| Crystal | Symmetry | System | Functional | Remark | Result |
|---|---|---|---|---|---|
| K2Na2SSe | P4mm | neutral H interstitial, 24-atom cell, from the pure elements | r2SCAN | - | ΔEf 1.8 eV |
| tetragonal NbZn2Ga | P4/mmm | point defect Al(Ga), 1 in 8 | r2SCAN+SOC | - | density of states within about 0.4 eV of the Fermi energy 0.213 states/eV per atom |
| tetragonal Ti4Nb4Rh | I4/mmm | - | PET-MAD-S 1.6 (machine-learned potential) | - | formation enthalpy -0.2 eV/atom |
| tetragonal ScZrAuZn | P4mm | point defect Mn(Zr), 1 in 8 | r2SCAN | - | density of states within about 0.4 eV of the Fermi energy 0.736 states/eV per atom; degree of spin polarisation around EF -1.42 %; total magnetization of the cell 4.717 μB; largest atomic spin magnetic moment 4.135 μB |
| hexagonal Ti4GaAlN2 | P-6m2 | (11-20) slab, 7.4 Å film | r2SCAN+D3(BJ)-ATM+SOC | - | WF 3.3 eV |
| rhombohedral Pd3Cu4 | R-3 | - | GAM | doubtful | density of states within about 0.4 eV of the Fermi energy 0.404 states/eV per atom |
| tetragonal MgAu5Al | P4/mmm | point defect V(Mg)⁰, 28-atom cell, from the pure elements | HSE06 | doubtful: it includes the strain energy of another functional's geometry | ΔEf 2.2 eV |
| In2AlBSb4 | Pmm2 | - | HISS+SOC | - | computed maximum gap around the Fermi energy 0.439 eV; computed HOMO-LUMO gap 0.439 eV |